Simulation summary

- Sb2Se2Te in R-3m, P substituting for Sb, 1 in 14: DFT-HSE06 (remark: doubtful: it includes the strain energy of another functional's geometry) substitution energy 0.6 eV